Calculated properties

DFT-LDA predicts that C substituting for Ge (site 2 of 3) in Sn2Ge3Si7 in Pm (1 in 6) (remark: doubtful: it includes the strain energy of another functional's geometry) has a substitution energy of 1.91 eV.
rev-vdW-DF2 predicts that Lu substituting for Ta in TaSi2 in P3212 (1 in 9) (remark: doubtful: it includes the strain energy of another functional's geometry) has a substitution energy of 0.40 eV.
PET-MAD-S 1.6 (machine-learned potential) gives barium incorporated on the potassium sublattice (BaK) in B1 Be2 F2 K1 O3 in R32, no. 155 (1 of 4 replaced) a substitution energy of -1.26 eV.
GGA-PBEsol predicts that S substituting for O in CuBiO2 in Immm (1 in 16) has a substitution energy of 2.15 eV.
PET-OMat-S (machine-learned potential) gives hafnium incorporated on the scandium sublattice (HfSc) (next to 4 Cu, 7 Ga and 4 Sc) in Sc-Cu-Ga compound Sc₃Cu₂Ga₃ in Cmcm, no. 63 (1 of 18 replaced) a substitution energy of 0.32 eV.
HSE06 hybrid DFT predicts that palladium incorporated on the zirconium sublattice (PdZr) in ZrNi₂Si₂ (zirconium nickel silicide) in I4/mmm, no. 139 (1 of 5 replaced) has a substitution energy of 3.00 eV.
r2SCAN+SOC predicts that tin incorporated on the aluminum sublattice (Sn_{Al}) in V-Ni-Al compound VNi₂Al in Fm-3m, no. 225 (1 of 8 replaced) has a substitution energy of 1.12 eV.
GGA-PBEsol predicts that Fe substituting for Si in Ru2Si in Pnma (1 in 8) has a substitution energy of 1.66 eV.